Calculated properties

| crystal | space group | method | result |
|---|---|---|---|
| CsBiHgTe3 | Cmcm | r2SCAN+rVV10 shifted to the HSE06 gap | long-wavelength refractive index 3.38; high-frequency dielectric constant 11.5; RI at 589 nm 3.95; birefringence in the long-wavelength limit 0.797; birefringence at 589 nm 0.980; threshold energy for direct absorption of 1 per micrometer 1.47 eV |
| C₅H₉N₃O | P2₁/c, No. 14 | r2SCAN+rVV10 shifted to the HSE06 gap | long-wavelength refractive index 1.70; high-frequency dielectric constant 2.88; RI at 589 nm 1.72; birefringence in the long-wavelength limit 0.123; birefringence at 589 nm 0.134; Abbe value 38 |